## a-InGaZnO4 at a low density of 5.24 g/cm³, O atom (bonded to 2 In and 2 Ga; 2.92 Å from the defect) at an O vacancy holding one H (charge -1; as H on metal; the missing O was bonded to 2 In and 2 Zn; nearest metals Zn at 2.1 Å, In at 2.2 Å, In at 2.3 Å, Zn at 2.3 Å and Ga at 3.4 Å)
r2SCAN meta-GGA results
remark: not checked against measurements; a learned potential made the glass; it may ionize in a larger cell; metals trap two of the electrons, and in HSE06 such forms are almost never as stable as charge +1; without the cell's charged background, about 0.2 eV higher per unit of positive charge; with the core hole its sign may differ
O 1s BE shift (initial state only) vs. mean O BE of the defect-free film: 0.30 eV
O 1s BE shift (initial state only, same atom, defective minus pristine): -0.25 eV